β-Si3N4(0001) with 6.0 NH2 and 6.0 NH per nm², band of the symmetric Si-O stretch of O bonded to C and Si (mixed with the motion of the slab's own bonds; the lower in wavenumber of 2 such; one mode per cell) at the reacting site after the step N-H* + Si(nPr)(OMe)3 → N-Si(nPr)(OMe)2* + MeOH, 1.5 nm² cell by PBEsol (remark: the product may have lower forms) => ⟨d⟩ of the stretching bonds 1.665 Å
alpha-Al2O3, complex of Al-site Mg and Al-site La (Mg_Al–La_Al), ground-state configuration in each charge state by DD-r2SCAN (remark: not checked against measurements) => relaxation volume in charge state -1 with the Fermi level at the valence band maximum 21.8 Å3, relaxation volume in charge state -1 with the Fermi level at the conduction band minimum 13.8 Å3, sensitivity of the defect formation energy to biaxial tensile strain in the (001) plane, charge state -1, electron chemical potential at the VBM -866 meV/%, minimum ∂E_form/∂ε over orientations, uniaxial tension along [100] with lateral relaxation, charge state -1, Fermi level at Ev -323 meV/%, max. dE_f/dε over orientations (uniaxial stress ∥ [100], tensile ε > 0, q = -1, EF = E_VBM) -293 meV/%
4H-SiC (P63mc), Tc on Si's site, 4H polytype, charge 0, spin 1/2, on the quasi-cubic site of Si, about C1 symmetry, nucleus: Si with 4 C at 1.87 to 1.89 Å, 3.12 Å from the atom with the most spin by r2SCAN on HSE06 geometries => ∫(ρ↑ − ρ↓) dV over the atom's Voronoi cell 0.015 electrons
trigonal Nb2N (P-31m, no. 162), Nb-site Cd (Cd_Nb), element-rich limits at μi = μi(pure element) or where a vacancy formation energy reaches zero, other compounds neglected by r2SCAN (remark: not checked against measurements) => Cd impurity formation energy in the Nb-rich limit, referenced to bulk Cd 3.08 eV, Cd impurity formation energy in the N-rich limit, referenced to bulk Cd 1.50 eV